DFT results

r2SCAN+U run on rhombohedral MoVO3 (R3c) finished: magnetization M = 0.00 Bohr magnetons per atom
r²SCAN run on tetragonal TaCsN2 (I-42d) finished: magnetization M = 0.00 Bohr magnetons per atom